## Ba4SrFeW2O12 (space group C2/m)
r²SCAN+U results
density: 7.01 g/cm³
energy above competing phases: 13 meV/atom

## KSi3As3 (space group Cmc21, no. 36)
r²SCAN+rVV10 results
density: 3.23 g/cm³
energy above competing phases: 23 meV/atom
cohesive energy: 3.81 eV/atom

## inverse spinel magnesium orthostannate (space group Imma, no. 74)
r2SCAN results
density: 4.76 g/cm³
energy above competing phases: 10 meV/atom
cohesive energy: 5.08 eV/atom
experimental value: Mg2SnO4 (Fd-3m): density 4.74 g/cm³

## Ca3SnI2 (space group P-3m1, no. 164)
r²SCAN+rVV10 results
density: 3.73 g/cm³
energy above competing phases: 240 meV/atom
cohesive energy: 3.24 eV/atom
states at Fermi level: 0.70 per eV per atom

## TaNb2Te (space group P4/nmm, no. 129)
r²SCAN+rVV10 results
density: 9.91 g/cm³
energy above competing phases: 8 meV/atom
cohesive energy: 6.30 eV/atom
states at Fermi level: 0.76 per eV per atom

## Ba4Pd3Si20 (space group Pm-3n)
r2SCAN results
density: 4.24 g/cm³
energy above competing phases: 13 meV/atom
cohesive energy: 4.55 eV/atom
states at Fermi level: 0.35 per eV per atom

## GdLuO3 (space group Pba2, no. 32)
r2SCAN results
density: 8.53 g/cm³
energy above competing phases: 9 meV/atom
cohesive energy: 7.16 eV/atom

## OsTc7N4 (space group P-3m1, no. 164)
r2SCAN results
density: 11.60 g/cm³
energy above competing phases: 38 meV/atom
cohesive energy: 6.07 eV/atom
states at Fermi level: 0.50 per eV per atom

## barium iodate (Ba(IO3)2) (space group Cc, no. 9)
r²SCAN+rVV10 results
density: 5.41 g/cm³
cohesive energy: 3.65 eV/atom
experimental value: Ba(IO3)2 (C2/c): density 5.23 g/cm³ (293 K)

## LiMn4Ge3Te8 (space group P4mm)
r2SCAN results
density: 5.24 g/cm³
cohesive energy: 3.15 eV/atom
states at Fermi level: 0.26 per eV per atom

## MgTi3N4 (space group Pm-3m, no. 221)
PBEsol results
density: 4.98 g/cm³
energy above competing phases: 10 meV/atom
states at Fermi level: 0.25 per eV per atom

## CdZnTeSe (space group R3m, no. 160)
r²SCAN+rVV10 results
density: 5.65 g/cm³
energy above competing phases: 32 meV/atom
cohesive energy: 2.70 eV/atom